compound  space group  theory  remark  mean electron mass [electron masses]  measured
cubic perovskite PbSnO3  Pm-3m  PBE+U  -  0.23  -
ordered Ba0.5Ca0.5Sb2O6  P-31m  DFT-PBEsol  -  0.41  -
ScBN2  C2/m  DFT (LDA)  doubtful: the gap is so narrow that the bands may be inverted  0.63  -
alpha-PbO2-type tin(IV) oxide  -  DFT-PBEsol  -  0.17  SnO2 (rutile, P42/mnm): electron mass = 0.24 m_e
rutile zinc(II) fluoride  P42/mnm  LDA (VWN)  -  0.42  -
ordered In0.5Ga0.5S  P-6m2  PBEsol+D3(BJ)  -  0.15  -
ordered In0.4Ga0.2Al0.4N  R3m  DFT-PBEsol  -  0.12  -
ordered InSe0.5S0.5  P-6m2  r2SCAN+D4  -  0.14  -